Computed values

Calculations on Mn3AsO8 [P63mc] with r2SCAN+U yield a magnetic moment of 0.8 μB/atom.
With DFT-r2SCAN, we obtain for ScFePt2 [P4/mmm, no. 123] a magnetic moment of 0.0 μB/atom.